Computed values

Q: What does rev-vdW-DF2 give for the band of the O-H stretch of hydrogen-bonded OH2 bonded to Al (the 5th highest in wavenumber of 6 such; one mode per cell) on AlN(0001), with OH on three in four of the top Al atoms and H2O on the rest (1.0 nm² cell) (remark: the slab has an unscreened polarization field)?
A: The mean length of the stretching bonds is 1.039 Å.

Q: What does r2SCAN+rVV10 give for zinc and hafnium co-doped AlN, hexagonal BN-like polymorph with planarity enforced, 25% and 25% of cation sites respectively (zero pressure, one Al24Zn12Hf12N48 SQS) (remark: not checked against measurements)?
A: The lattice constant a is 3.446 Å and the lattice constant c is 4.388 Å.

Task: estimate the DFT (r2SCAN) result for rock salt LaSe (space group Fm-3m, no. 225) (remark: without dispersion, so weakly bound layers or chains may lie too far apart).
Answer: lattice constant a 6.108 Å
In the lab, LaSe (Fm-3m) shows a = 6.066 Å (NaCl type).

Task: estimate the transition-state theory on ωB97M-V//r2SCAN+rVV10 result for the reaction OH* + pyrrole → NC4H4* + H2O on methyl-functionalized amorphous SiO2 (model of SiOCH) with 2.8 Si-CH3/nm² and 1.4 OH/nm² (lateral cell area 1.45 nm², under 10 Pa of gas) (remark: not checked against measurements; one patch of a glass that a learned potential made; the slab may have a lower form).
Answer: Arrhenius activation energy of desorption of the gaseous product (250 °C) 0.25 eV and log10 of the rate constant of desorption of the gaseous product in s⁻¹ (250 °C) 12.2

Task: estimate the HSE06 on r2SCAN geometries result for an O atom (of a hydroxyl; neighbours Zn at 2.00 Å (which has 4 O), In at 2.13 Å (6 O), In at 2.22 Å (6 O); H at 1.026 Å; 1.03 Å from the defect) at interstitial H (charge +1; as a hydroxyl; nearest metals Zn at 2.2 Å, Zn at 2.6 Å, In at 2.6 Å, In at 2.7 Å and In at 2.8 Å) in amorphous In-Ga-Zn-O (In:Ga:Zn = 4:2:3) (remark: such values missed their lab check; a learned potential made the glass).
Answer: quadrupole coupling C_Q of ¹⁷O -3.23 MHz and field-gradient asymmetry η 0.41

Task: estimate the PBEsol on HSE06 geometries result for the point defect Ga_{Hf} in ordered Hf0.5Zr0.5O2 (space group Pc, no. 7) (polar orthorhombic phase, Hf and Zr in alternate (001) planes, charge +1, spin 1, about C1 symmetry, nucleus: O with 1 Hf at 2.05 Å and 2 Zr at 2.05 to 2.17 Å, 2.77 Å from the atom with the most spin) (remark: a lower, rearranged state exists).
Answer: isotropic ¹⁷O hyperfine coupling a -2.38 MHz, axial ¹⁷O hyperfine coupling b (A∥ = a + 2b) -4.24 MHz, quadrupole coupling eQVzz/h of ¹⁷O -1.66 MHz and net spin on the atom (in its Voronoi cell) 0.052 electrons

Task: estimate the hybrid DFT (HSE06) result for the point defect Mo_{Hf} in monoclinic HfO2 (space group P2_1/c, no. 14) (charge -3, spin 1/2, about C1 symmetry, nucleus: O with 3 Hf at 2.09 to 2.19 Å and 1 Mo at 2.17 Å, 2.17 Å from the atom with the most spin) (remark: this charge is never the stable one).
Answer: isotropic ¹⁷O hyperfine coupling a 2.75 MHz, axial ¹⁷O hyperfine coupling b (A∥ = a + 2b) -3.32 MHz, quadrupole coupling eQVzz/h of ¹⁷O -1.40 MHz, field-gradient asymmetry η 0.32, net spin on the atom (in its Voronoi cell) 0.033 electrons and net p spin on the atom (in its PAW sphere) 0.006 electrons

Task: estimate the B2GP-PLYP-D3(BJ)//ωB97X-D3(BJ) result for the gas-phase dissociation ScCl3(NCMe) → ScCl3 + MeCN (NCMe: acetonitrile) (remark: not checked against measurements).
Answer: bond dissociation energy at 0 K 1.47 eV